First-principles data

Calculations on a (100) slab of Ga5NAs4 (Imm2, no. 44) (thickness t = 5.8 Å) with r2SCAN+SOC (remark: doubtful: it includes the strain energy of another functional's geometry) yield an E_surf of 0.70 J m⁻². With r2SCAN+D3(BJ)-ATM+SOC, we obtain for a (101) slab of Hf-Pt-Zn compound Hf5PtZn4 (P4/mmm, no. 123) (thickness t = 12.9 Å) (remark: doubtful: it includes the strain energy of another functional's geometry) an E_surf of 2.18 J m⁻². With PET-OMat-S (machine-learned potential), we obtain for a (110) slab of CsCl-type RuV (thickness t = 4.2 Å) an E_surf of 2.20 J m⁻². Calculations on the (0001) surface of Ca3Mg4 (P63/m) (13.6 Å film) with PET-OMat-S (machine-learned potential) yield an E_surf of 0.48 J m⁻².